First-principles data

* BaBrTeTl (No. 166): r²SCAN+rVV10 electron density-of-states effective mass 2.8 m_e, N_C (300 K) 1.2e+20 cm^-3, E_CB2 − E_CB1 0.71 eV, effective mass (holes) 3.4 m_e, valence-band density-of-states effective mass 6.1 m_e, effective density of states for holes at T = 300 K 3.8e+20 cm^-3